Simulation summary

CInOY in R$\bar{3}$m / PBEsol / hole effective mass m$_{h}$* harmonically averaged over directions: 0.251 m_0 / shear modulus (VRH average): 73.93 GPa / Young's modulus E in the Hill approximation: 188.0 GPa / elastic modulus C$_{11}$: 272.5 GPa / elastic modulus C$_{12}$: 71.35 GPa
BiNa$_{3}$Se$_{4}$ in I$\bar{4}$2m / PBEsol / hole effective mass m$_{h}$* harmonically averaged over directions: 1.370 m_0 / elastic modulus C$_{11}$: 25.37 GPa / elastic modulus C$_{12}$: 18.69 GPa / elastic modulus C$_{13}$: 17.43 GPa / elastic modulus C$_{33}$: 14.03 GPa
LaSb2O4Br in P4/mmm / LDA / hole effective mass m$_{h}$* harmonically averaged over directions: 0.652 m_0 / shear modulus (VRH average): 44.09 GPa / Young's modulus E in the Hill approximation: 112.0 GPa / elastic modulus C$_{11}$: 181.4 GPa / elastic modulus C$_{12}$: 86.47 GPa
BaO$_{4}$Sn$_{3}$ in P$\bar{6}$2c / r²SCAN / hole effective mass m$_{h}$* harmonically averaged over directions: 0.847 m_0
CaGe$_{2}$Hg$_{2}$Sr$_{3}$ in P$\bar{4}$m2 / HSE06 (remark: doubtful: the gap is so narrow that the bands may be inverted) / hole effective mass m$_{h}$* harmonically averaged over directions: 0.053 m_0
Al$_{2}$Cd$_{3}$Se$_{6}$ in R3 / PBEsol / hole effective mass m$_{h}$* harmonically averaged over directions: 0.513 m_0 / shear modulus (VRH average): 15.21 GPa / Young's modulus E in the Hill approximation: 39.82 GPa / elastic modulus C$_{11}$: 50.22 GPa / elastic modulus C$_{12}$: 23.30 GPa / elastic modulus C$_{13}$: 24.01 GPa
BeCu2Br2Cl2 in Fmm2 / GFN1-xTB (tight binding) (remark: doubtful) / hole effective mass m$_{h}$* harmonically averaged over directions: 3.053 m_0
F$_{6}$MgZn$_{2}$ in P$\bar{3}$1m / mTASK / hole effective mass m$_{h}$* harmonically averaged over directions: 2.526 m_0